Simulation summary

NH3 on β-Si3N4(0001) (6.0 F/nm², 6.0 NH/nm²), adsorbed without dissociation, 0.67/nm² / HSE06-D3//r2SCAN+rVV10 (remark: not checked against measurements) / binding energy to the surface (negative if bound) -0.42 eV
Pt(MeCp)(CH3)3 adsorbed on Pt(111) / optB88-vdW//rev-vdW-DF2 (remark: the same calculation in rev-vdW-DF2 missed its lab check) / ΔE_ads (negative for stable adsorption) -1.49 eV / formation energy relative to Pt(s), CH4(g) and H2(g) 8.25 eV